Simulation summary

Compound	Symmetry	Case	Method	Remark	Result
gaseous Fe(CO)5	-	name: pentacarbonyliron	B2GP-PLYP-D3(BJ)//ωB97X-D3(BJ)	this method's mean absolute error is over its lab check's limit; the double hybrid and the other functionals disagree	adiabatic ionization energy 9.48 eV
clean NiSi(010) (Pnma setting, b the shortest axis)	-	surface Si atom (bonded to 4 Ni and Si, and to C of the adsorbate; 0.1 Å above the adsorbate-free surface's top heavy atom; one of 2 alike) beside intact adsorbed pyridine, areal coverage of 0.89 per square nanometer	r2SCAN ΔSCF on r2SCAN+rVV10 geometries	its lab check passed, but had no case like this; the thin slab distorts; the surface is metastable, as it has a lower form	core-level Si 2p3/2 binding energy (from the Fermi level, calibrated to one measured line) 99.41 eV; core-level Si 2p3/2 binding-energy shift (relative to the substrate's own line) -0.16 eV; initial-state part of the Si 2p3/2 shift (relative to the substrate's own line) -0.18 eV; final-state (screening) part of the Si 2p3/2 shift (relative to the substrate's own line) 0.02 eV
β-Si3N4(0001) with 6.0 NH2 and 6.0 NH per nm²	-	reaction N-H* + ZrCl4 → N-ZrCl3* + HCl (first ligand exchange), 1.50 nm² cell	transition-state theory on rev-vdW-DF2//r2SCAN+rVV10	r2SCAN+rVV10 missed its lab check on barriers; a higher saddle may lie on the way; the products lie above the transition state	log10 of the rate of crossing the barrier in s⁻¹ (from the gas at 1 Torr, per free site, 300 °C) 2.7; log10 of the rate of crossing the barrier in s⁻¹ (from the gas at 1 Torr, per free site, 400 °C) 2.4
Ru(0001) with a terrace F coverage of 4.0 nm⁻²	-	etch step *RuO2F + *F → RuO2F2(g) (the Ru is an adatom, and takes F from the terrace), 1.01 nm² surface cell	r2SCAN+rVV10	not checked against measurements; a higher saddle may lie on the way; the path was followed in a higher electronic state	overall barrier (largest rise from any state to a later one, desorption included) 5.53 eV
the gas-phase dissociative electron attachment e⁻ + HfCl3(NHMe) → HfCl3⁻ + NHMe	-	-	PBE0-D3(BJ)//ωB97X-D3(BJ)	not checked against measurements	thermochemical threshold energy at 0 K 3.10 eV
amorphous InGaZnO₄ quenched at 3 K/ps	-	Ga atom (bonded to 4 O; 3.98 Å from the defect) at an O vacancy (charge 0; the missing O was bonded to 2 Ga and 1 Zn; nearest metals Ga at 1.4 Å, Zn at 1.4 Å, Ga at 2.1 Å, Zn at 3.5 Å and Zn at 3.6 Å)	DFT (r2SCAN)	such values missed their lab check; a learned potential made the glass	quadrupole coupling C_Q of ⁷¹Ga -8.6 MHz; field-gradient asymmetry η 0.63
Mo(NH₃)Cl adsorbed on the Mo/N-terminated (001) surface of β-Mo₂N	-	-	optB88-vdW//rev-vdW-DF2	the same calculation in rev-vdW-DF2 missed its lab check	formation energy (against Mo(s), HCl(g), NH3(g) and H2(g)) -1.66 eV
wurtzite gallium(III) nitride	-	vacancy on the gallium sublattice adjacent to an interstitial fluorine atom (V(Ga)–Fᵢ), charge -1, spin 1/2, about C1 symmetry, nucleus: F with 1 N at 1.44 Å, part of the defect, 2.51 Å from the atom with the most spin	hybrid DFT (HSE06)	-	net spin on the atom (in its Voronoi cell) 0.022 electrons; net s spin on the atom (in its PAW sphere) 0.001 electrons; net p spin on the atom (in its PAW sphere) 0.016 electrons
ligand-exchange pathway from SiHCl₃ + SiH₂Cl₂ to SiCl₄ + SiH₃Cl in the gas phase	-	-	ωB97M-V//ωB97X-D3(BJ)	-	Eckart tunneling factor at the highest transition state (100 °C) 1; Eckart tunneling factor at the highest transition state (200 °C) 1; Eckart tunneling factor at the highest transition state (300 °C) 1; Eckart tunneling factor at the highest transition state (400 °C) 1
1,3-CHD_ads → cyclo[CH₂CHCHCHCHCH]_ads + H_ads on the (111) facet of Rh	-	chd: 1,3-cyclohexadiene	rev-vdW-DF2	the saddle is mainly another motion than the bond's breaking	C-H distance in the transition state (breaking bond) 1.14 Å; magnitude of the transition state's imaginary frequency (rigid slab) 181 cm-1; net Bader charge on the adsorbate in the transition state -0.09 e; zero-point correction to the forward barrier -0.03 eV
zinc-blende GaAs	F-43m	Ga on As's site, charge +1, spin 3/2, about Td symmetry, nucleus: Ga with 4 Ga at 2.56 to 2.59 Å, part of the defect and with the most spin	PBEsol on HSE06 geometries	the ground state is unsure	net spin on the atom (in its Voronoi cell) 0.611 electrons
SiO₂(101) (α-cristobalite, single SiOH: 4.9 nm⁻²)	-	Hf atom (in Cl2HHfO2; bonded to 2 O and 2 Cl, and to 2 O of the surface) of the adsorbed product of the step O-HfCl3* + H2O2 → O-HfCl2(OOH)* + HCl (earlier: HfCl4 binds at O-H and loses Cl as HCl), areal coverage of 0.61 per square nanometer	HSE06 ΔSCF on r2SCAN+rVV10 geometries	its lab check passed, but had no case like this; its calibration, in a metal, may not carry over; the product may have lower forms; less sure for a transition metal in a compound	core-level Hf 4f7/2 binding energy (from the vacuum level of the adsorbate-free surface, calibrated to one measured line) 23.27 eV
transfer of one H atom from adsorbed cyclo[CH₂CH₂CH₂CHCH] to the surface, giving cyclo[CH₂CH₂CHCHCH]*, on the aluminum-terminated (110) facet of Al₃Ta	-	-	harmonic transition-state theory on rev-vdW-DF2	this method missed its lab check on barriers	log10 of the forward rate constant in s⁻¹ (200 °C) 3.2; log10 of the forward rate constant in s⁻¹ (300 °C) 4.9; log10 of the forward rate constant in s⁻¹ (400 °C) 6.2; log10 of the reaction probability per collision from the gas (300 °C) -7.5
B4 zinc(II) oxide	-	vacancy on the oxygen sublattice adjacent to an interstitial hydrogen atom (V(O)–Hᵢ), spin magnetic moments of 0 and 1 μB in charge states +3 and +2, respectively, metastable in charge state +3	DFT (r2SCAN)	one charge is never the lowest (negative U); the pair isn't bound at some charges; one vibration describes it poorly; such values missed their lab check	Huang Rhys factor (charge +3, from the geometry of charge +2) 75; effective phonon energy (charge +3, along the +3/+2 configuration coordinate) 12 meV; effective phonon energy (charge +2, along the +3/+2 configuration coordinate) 14 meV
clean Cu(111) surface	-	reaction RuO4 → RuO3* + O* at a full inhibitor layer of acetylacetone (enol) (bound by Hacac → C5H7O2* + ½ H2; 2.7 per nm²), 1.48 nm² supercell	optB88-vdW//r2SCAN+rVV10	not checked against measurements; the inhibitors move aside, over an unknown barrier	transition-state energy (relative to the separated reactants) -2.44 eV; activation barrier (from the adsorbed state) 0.71 eV; shift of the transition-state energy by the inhibitor (inhibited less uninhibited surface, each at its best site) -0.54 eV; reaction energy (from the separated reactants to the adsorbed products) -2.55 eV
the reaction Mo(C2H4)Br3* → MoBr3* + C2H4* on Mo(110)	-	-	optB88-vdW//rev-vdW-DF2	the same calculation in rev-vdW-DF2 missed its lab check; a lower path, on which other bonds change too, may exist; a reactant or product has no intact minimum; further bonds break past the saddle	activation barrier from the adsorbed reactant 0.85 eV
CoSi₂(110) slab with one O atom substituted at the Co site 3.8 Å below its Co/Si-terminated surface	-	O shifts off the site during geometry optimization	BEEF-vdW on rescaled rev-vdW-DF2 geometries	the same calculation in rev-vdW-DF2 missed its lab check on pure metals	substitution energy (O taken from gaseous H2O minus H2, Co returned to ferromagnetic solid Co) 1.92 eV
atomic C adsorbed on Co(0001)	-	-	rev-vdW-DF2	-	net Bader charge on the adsorbate -0.63 e; work function change on adsorption (one adsorbate per 0.85 nm²) 0.11 eV; highest harmonic wavenumber of the adsorbate 573 cm-1
pristine TiN(100)	-	full inhibitor layer of butylsilane (bound by SiH3(nBu) → SiC4H11* + ½ H2), supercell area 1.78 nm², surface density 5.6 molecules per nm²	r2SCAN+rVV10	its electronic state is in doubt; the full layer is unfavourable at 200 °C and 100 Pa	work function 4.18 eV
reaction ScBr* → Sc* + Br* on Al/Sc-terminated Al3Sc(111) precovered with 13.8 Al per nm²	-	surface cell area 1.16 nm²	rev-vdW-DF2	-	Sc-Br distance in the transition state (breaking bond) 5.22 Å; magnitude of the transition state's imaginary frequency (rigid slab) 8 cm-1; net Bader charge on the adsorbate in the transition state 0.21 e; zero-point correction to the forward barrier -0.01 eV
AlMe2Cl adsorbed on bare Si(111), with adatoms and rest atoms (2×2)	-	molecular adsorption, coverage 0.65 nm⁻²	rev-vdW-DF2//r2SCAN+rVV10	the same calculation in r2SCAN+rVV10 missed its lab check; partly dissociated, with a bond stretched by over 18%; counts from the monomer, though the vapour can be largely dimers; at best metastable, as a reacted form is lower in r2SCAN+rVV10	adsorption energy (negative if bound) -1.41 eV
gaseous BiPh	-	name: phenylbismuth	ωB97M-V//ωB97X-D3(BJ)	the singlet is spin-contaminated, so the true gap is probably about twice this	electronic energy of the singlet relative to the triplet 0.24 eV
amorphous In-Ga-O with In:Ga = 1:1	-	O vacancy (charge +1; the missing O was bonded to 3 In; nearest metals In at 2.0 Å, In at 2.0 Å, In at 2.4 Å, Ga at 3.2 Å and In at 3.5 Å)	LAK on r2SCAN geometries	not checked against measurements; a learned potential made the glass; this form is never the stable one in HSE06	standard deviation of the whole ESR pattern from In, Ga and H hyperfine splittings 242.3 mT; standard deviation of the whole ESR pattern from In, Ga and H hyperfine splittings (without the nucleus that adds most) 136.5 mT; participation ratio of the spin (as a share of a cell of about 180 atoms) 0.061
ZrO₂ (polar orthorhombic Pca2₁) doped with Sr on 3.12% of the cation sublattice and charge-balanced by vacancies on 1.56% of O sites	-	(111)-oriented film at -1% epitaxial strain, biaxial, one Zr₃₁SrO₆₃ special quasirandom structure, uniform switching in which polar layers become spacers and vice versa	r2SCAN+rVV10	not checked against measurements	switching barrier 46.2 meV per formula unit; energy of the reversed state relative to the start, with the dopants left in place 27.6 meV per formula unit; spontaneous polarization (half the charge switched along c) 50.5 μC/cm²; spontaneous polarization (normal to the film) 29.8 μC/cm²
hydroxylated anatase TiO₂(001) surface (4.7 terminal OH/nm²)	-	Ti atom (in C6H15O3Ti; bonded to 3 O, and to 2 O of the surface) of the adsorbed product of the step O-Ti(OiPr)3* + H2O → O-Ti(OH)(OiPr)2* + iPrOH (earlier: Ti(OiPr)4 binds at O-H and loses OiPr as iPrOH), areal coverage of 0.78 per square nanometer	r2SCAN ΔSCF on r2SCAN+rVV10 geometries	not checked against measurements; the real surface's full reconstruction is left out; the product may have lower forms; less sure for a transition metal in a compound	core-level Ti 2p3/2 binding-energy shift (relative to Ti bonded to 4 O in gaseous Ti(OiPr)4) 0.73 eV; initial-state part of the Ti 2p3/2 shift (relative to Ti bonded to 4 O in gaseous Ti(OiPr)4) 1.79 eV; final-state (screening) part of the Ti 2p3/2 shift (relative to Ti bonded to 4 O in gaseous Ti(OiPr)4) -1.06 eV
hexagonal MoNiP₂	P6₃/mmc	r2SCAN lattice parameters and atomic positions	hybrid DFT (HSE06)	-	ballistic conductance per area (across the (0001) plane) 0.314 ×10¹⁵ S/m²; ballistic conductance per area (across the (10-10) plane) 0.297 ×10¹⁵ S/m²; ballistic conductance per area (across the (11-20) plane) 0.292 ×10¹⁵ S/m²; ballistic conductance per area (across the (10-11) plane) 0.303 ×10¹⁵ S/m²
tellurium-doped silicon (Fd-3m) with a substitutional dopant concentration of 7.7×10²⁰ cm⁻³ (1.56 at.%)	-	periodically doped with neutral impurities, r2SCAN cell parameters from before doping, excluding SOC	HSE06 on r2SCAN geometries	this method missed its lab check	calculated change in the band gap on doping (between the host-like band edges) -0.133 eV
non-crystalline Nb₂O₅	-	one He atom, at the bottleneck of one simulation cell, within a ring of 5 Nb and 5 O, centered 2.15 Å from the nearest atom of the unperturbed glass, shortest contact He···O 2.26 Å	PBE0-D3(BJ) on r2SCAN+rVV10 geometries	not checked against measurements; a learned potential made the glass	barrier to permeation (highest point of the easiest path through the glass, relative to the free gas) 0.35 eV; barrier to diffusion (highest point of the easiest path through the glass, relative to the lowest site) 0.37 eV
amorphous In-Zn oxide (In:Zn = 1:3)	-	O atom (neighbours Zn at 1.98 Å (which has 4 O), In at 2.06 Å (5 O), Zn at 2.07 Å (4 O), In at 2.17 Å (5 O); 3.47 Å from the defect) at an O vacancy (charge +2; the missing O was bonded to 1 In and 3 Zn; nearest metals Zn at 1.7 Å, In at 2.0 Å, Zn at 2.6 Å, Zn at 3.1 Å and Zn at 3.2 Å), 1 eV broadening, energy scale calibrated to ZnO's measured peak	LAK with a full core hole on r2SCAN geometries	not checked against measurements; a learned potential made the glass	peak cross-section of the O K-edge absorption (1st of 4 peaks) 0.87 Mb; peak cross-section of the O K-edge absorption (2nd of 4 peaks) 0.99 Mb; peak cross-section of the O K-edge absorption (3rd of 4 peaks) 0.44 Mb; peak cross-section of the O K-edge absorption (4th of 4 peaks) 0.46 Mb
a-HfO₂ (6.7 OH/nm²)	-	reaction MoCl5 → MoCl4* + Cl* at a full inhibitor layer of (dimethylamino)trimethylsilane (bound by SiMe3(NMe2) + H* → SiC3H9* + C2H7N; 2.5 per nm²), less one molecule per cell,, 1.19 nm² supercell	HSE06-D3(BJ)//r2SCAN+rVV10	not checked against measurements; one patch of a glass that a learned potential made	reaction energy (from the separated reactants to the adsorbed products) -1.34 eV
amorphous In-Ga-O with In:Ga = 1:2	-	O atom (bonded to 1 In and 2 Ga; 2.98 Å from the defect) at an O vacancy holding one H (charge +1; as H on metal; the missing O was bonded to 1 In and 2 Ga; nearest metals Ga at 1.9 Å, Ga at 2.0 Å, In at 2.3 Å, In at 3.3 Å and Ga at 3.5 Å)	HSE06 on r2SCAN geometries	such values missed their lab check; a learned potential made the glass	quadrupole coupling C_Q of ¹⁷O 4.55 MHz
Si at an Ta site in a-Cu₅₀Ta₅₀	-	mean of the per-site values	DFT (r2SCAN)	not checked against measurements; a learned potential made the glass; only 2 sites gave a value	substitution energy (against bulk Si and bulk Ta) -0.58 eV